- PdNi4Co5Fe2 (C2/m): HSE06 (remark: doubtful: it includes the strain energy of another functional's geometry) energy of mixing ΔE_mix (reference states: Fe2Co5Ni5 and Fe2Co5Pd5, both in space group C2/m) -5.090 meV/atom
- Pd4NiCo5Fe2 (Cm): r²SCAN (remark: doubtful: it includes the strain energy of another functional's geometry) energy of mixing ΔE_mix (reference states: Fe2Co5Ni5 and Fe2Co5Pd5, both in space group C2/m) 14.31 meV/atom